First-principles data

1. ε-Ti2N, spin-orbit: if heavy: phonons alone in r²SCAN, at 300 K ρph(300 K) from r2SCAN with any SOC correction 22.94 μΩ cm, electron MFP at 300 K (r²SCAN, incl. SOC correction if any) 5.9 nm
2. Lu2O2S (P-3m1), temperature: 300, grain: 20: Boltzmann equation in PET-MAD, on a structure that the potential relaxed and DFT didn't average lattice thermal conductivity at 300 K from the Boltzmann transport equation with a machine-learned potential 14.75 W m⁻¹ K⁻¹, κL along the highest-κL direction (BTE, MLIP, 300 K) 16.95 W m⁻¹ K⁻¹, lowest directional lattice thermal conductivity at 300 K from the Boltzmann transport equation with a machine-learning interatomic potential 10.34 W m⁻¹ K⁻¹, MLIP-based Boltzmann-transport lattice thermal conductivity anisotropy (highest/lowest direction) at 300 K 1.64, mean phonon thermal conductivity κph at 300 K for isotopically pure material (Boltzmann transport, machine-learned force field) 14.79 W m⁻¹ K⁻¹, average fractional linewidth Γ/ω at T = 300 K from the phonon BTE with an ML potential 1.20 %